Calculated properties

DFT-LDA predicts that a substitutional Y impurity at the Ta site (Y_{Ta}) (site 1 of 2) in 6R-TaSe2 [R3m, No. 160] (on 1 of 8 sublattice sites) (remark: doubtful: the cells may differ in a second way, such as a distortion that only some of them made, so their differences needn't come from the stated change) has a density of states within about 0.4 eV of the Fermi level of 0.469 states/eV per atom.